crystal, space group, system, method, result
IrCo₃GeSi₃, "Pm, no. 6", in the unit cell of IrPt₃GeSi₃, GGA-PBEsol, average nearest-neighbor distance ⟨d_NN⟩ 2.402 Å; mean distance between the cobalt site and the 10 closest atoms 2.674 Å
NaBiS₂, "I4₁/amd, no. 141", "uniaxial [100] strain of +2.4%, laterally clamped", LDA, average nearest-neighbor distance ⟨d_NN⟩ 2.780 Å; shortest bond length from S to its first coordination sphere 2.771 Å; largest S–ligand distance in the first coordination shell 2.947 Å